* anticotunnite dilithium sulfide(010) surface, 7.5 Å film: HISS calculated energy gap 4.33 eV
* tetragonal Y4BiTe3 in I4/mmm, point defect V_Y[0] (next to 1 Bi and 5 Te), 40-atom cell, from the pure elements: r2SCAN+SOC E_f 0.36 eV
* trigonal CoNiCu2(11-20) surface in P3m1, 5.0 Å film: r²SCAN D(E) averaged from about 0.2 eV below to about 0.2 eV above EF 0.645 states/eV per atom, spin polarization around the Fermi energy -43.34 %, largest on-site spin moment 2.082 Bohr magnetons
* tetragonal Hf4NbN5 in I4/m, point defect V_N[0] (next to 5 Hf and 1 Nb), 30-atom cell, from the pure elements: r2SCAN+SOC (remark: doubtful: it includes the strain energy of another functional's geometry) E_f 3.30 eV
* tetragonal Rb2TiCl4Br2(100) surface in I4/mmm, 10.7 Å film: HSE surface formation energy 0.08 J/m²
* orthorhombic In2GaP2Sb in Imm2: r2SCAN+rVV10 calculated largest gap near EF 0.773 eV, calculated energy of the lowest unoccupied state relative to the highest occupied state 0.773 eV
* monoclinic Au6In2Sn in C2/m: GGA-PBEsol a 4.931 Å, b lattice parameter 16.04 Å, cell parameter along the c axis 4.929 Å, volumetric mass density 14.80 g/cm^3, average nearest-neighbor distance 2.815 Å, interaxial angle β in the conventional cell 118.2 °
* orthorhombic CN in Pnnm, point defect Ni_N, 1 in 24: LDA net spin magnetization integrated over the cell 1 Bohr magnetons, largest on-site spin moment 0.517 Bohr magnetons